Computed values

Crystal  Space group  Case  Method  Remark  Result
Fe$_{2}$Mg$_{2}$Y  I4/mmm  -  MACE-MPA-0 (machine-learned potential)  -  lowest optical phonon at the zone centre (negative if imaginary) 95.74 cm⁻¹
PtCoSi2  P21  -  PBEsol+DMFT  -  calculated band gap 0.00 eV
Nb$_{2}$Si$_{2}$Ta  P4/mbm  -  r2SCAN+D3(BJ)-ATM  -  formation energy -0.72 eV/atom
HfSbTi  I4mm  in the TiNbSb lattice  vdW-DF3-opt2  -  density of states within about 0.2 eV of the Fermi level 0.941 states/eV per atom; mean Fermi velocity 2.586 10⁵ m/s
CuPdSrZn  R3m  -  HSEsol  -  density of states within about 0.2 eV of the Fermi level 0.358 states/eV per atom; mean Fermi velocity 8.074 10⁵ m/s
Mg$_{2}$PbSb$_{4}$Si  I$\bar{4}$  -  DFT-PBEsol  -  calculated smallest direct gap 0.310 eV
AgMn2InTe4  I-42m  -1.5% biaxial strain in the (001) plane  hybrid DFT (HSE06)  -  magnetic moment 0.00 μB/atom
TiSn  P63/mmc  -  HISS  without LO-TO splitting  highest zone-center phonon 280 cm-1
BGaNSb  P3m1  +3.6% biaxial (0001) strain at constant perpendicular cell length  DFT-PBEsol  doubtful  resistivity times mean free path, ρλ (along c) 75.65 10⁻¹⁶ Ω m²
B$_{2}$Co$_{3}$Y  P6/mmm  -  DFT (r2SCAN)  -  lowest optical phonon at the zone centre (negative if imaginary) 169.8 cm⁻¹
Ba$_{3}$O$_{9}$SrTa$_{2}$  P$\bar{3}$m1  biaxial ε$_{∥}$ = +2.4%, (10$\bar{1}$0) plane  DFT-PBEsol  -  energy relative to the unstrained cell 9.162 meV/atom; mean in-plane stress, positive in tension 3.837 GPa
orthorhombic Cu2GeSe3  Imm2  -0.5% biaxial strain in the (010) plane  HSE12s  -  energy relative to the unstrained cell 0.417 meV/atom; mean in-plane stress, positive in tension -0.600 GPa